Simulation summary

N2H4 adsorbed on the α-quartz SiO2 (0001) surface (9.7 geminal silanols nm⁻²) (not dissociated, surface concentration 0.70E14 cm-2) was studied in HSE06-D3//r2SCAN+rVV10 (remark: the same calculation in r2SCAN+rVV10 missed its lab check), where its adsorption energy (negative if bound) equals -0.69 eV.